Simulation summary

Calculations on tetragonal ZrV2Al5 [I4/mmm, tetragonal] with r²SCAN yield a resistivity × MFP, worst axis of 32.4 ×10⁻¹⁶ Ω m². Calculations on Y2Mn2Ge2C [C2/m] with r²SCAN yield a resistivity × MFP, worst axis of 131 ×10⁻¹⁶ Ω m². With r²SCAN, we obtain for tetragonal Ba2Au5In3 [P-4m2, tetragonal] a resistivity × MFP, worst axis of 58.6 ×10⁻¹⁶ Ω m². With r²SCAN, we obtain for WFe2Ir [I-4m2] a resistivity × MFP, worst axis of 11.3 ×10⁻¹⁶ Ω m² and a transport spin polarisation of -12 %.